Computed values

SrAu6Ge3 (space group R3) by r2SCAN meta-GGA => reflectance at 450 nm 59 %, reflectance at 550 nm 60 %, reflectance at 633 nm 57 %, reflectance at 650 nm 56 %
LiBC (space group P6_3/mmc) by r2SCAN meta-GGA => elastic modulus c11 671 GPa, elastic modulus c12 88.9 GPa, elastic modulus c13 -6.6 GPa, elastic modulus c33 203 GPa, elastic modulus c44 56.7 GPa
LiY2TaO6 (space group R3) by HSE06 hybrid DFT => calculated E_g^dir 6.22 eV, calculated E_g (with SOC) 6.10 eV, calculated smallest direct gap including spin–orbit coupling (SOC) 6.13 eV
AgGeO(AsO4) (space group C2/c) by r2SCAN meta-GGA => As-site V_zz 2.97 ×10²¹ V/m², As quadrupolar asymmetry parameter η_Q 0.41, absolute value of the nuclear quadrupole coupling constant of arsenic 22.3 MHz, position of the highest-frequency peak in the arsenic NQR spectrum 11.5 MHz
WAs2O8 (space group C2/m) by r2SCAN+rVV10 shifted to the HSE06 gap => refractive index in the long-wavelength limit 1.93, ion-clamped dielectric constant 3.71, refractive index at a wavelength of 589 nm 1.97, optical anisotropy Δn in the long-wavelength limit 0.136, birefringence at 589 nm 0.140, Abbe number (ν_d) 30
UCm3O7 (space group Cmcm) by r2SCAN+U => energy above hull (E_hull) 0.0 meV per atom, theoretical density 10.8 g/cc, net magnetic moment 0.00 μB per formula unit
InSbF6 (space group C2/m) by r2SCAN meta-GGA => energy above hull (E_hull) 97 meV per atom, atomization energy per atom 3.82 eV per atom, theoretical density 4.06 g/cc, heat of formation with spin-orbit effects included -2.537 eV per atom
BaCu3As2 (space group C2/m) by r2SCAN meta-GGA => absorptive part ε_2 of the interband dielectric function averaged from 800 to 2500 nm 11